FeRuBi2O6 in R3, no. 146, -2% biaxial strain in the (0001) plane
functional: PET-OMat-S (machine-learned potential)
V/N: 13.1 Å^3/atom

Sn2ZrN4 in Pm, no. 6
functional: PET-MAD-S 1.6 (machine-learned potential)
bulk modulus B_0: 100 GPa